First-principles data

r2SCAN+rVV10 gives the reaction O-H* + Ta(NtBu)(NEt2)3 → O-Ta(NtBu)(NEt2)2* + HNEt2 (first ligand exchange) on monoclinic ZrO2(001) with a bridging hydroxyl coverage of 7.5 OH/nm² (surface supercell of 1.07 nm²) (remark: this method missed its lab check on barriers; a lower path may exist; crowded by its periodic images) an activation barrier relative to the adsorbed state of 0.44 eV, an apparent barrier referenced to separated reactants of -1.21 eV and a reverse activation barrier measured from the adsorbed final state of 0.66 eV.